Simulation summary

compound & system & theory & remark & ΔG°(25 °C) [kJ/mol] \\
\hline
aqueous conversion of [Zn(C3H4N2)(OH)(H2O)3]⁺ (trigonal bipyramidal, singlet, ligand bound by 1 ring N, protonated at ring N) to [Zn(C3H4N2)(OH)(H2O)2]⁺ (tetrahedral, singlet, ligand bound by 1 ring N, protonated at ring N) & balanced by liquid water; ligand, in any protonation state: imidazole & ωB97M-V/SMD//B3LYP-D4 with 12 explicit outer waters and a learned potential's vibrations & not checked against measurements; unsure by about 10 kJ/mol & 4.0 \\